compound, case, method, remark, lowest-formation-energy charge state across the whole amorphous InGaZnO4 band gap [e]
Ti on Ga's site near the interface of amorphous HfO2 on amorphous InGaZnO4, 2.9 Å into the amorphous InGaZnO4 from interface 1, HSE06 hybrid DFT, one site in one model; shallow levels aren't counted, 1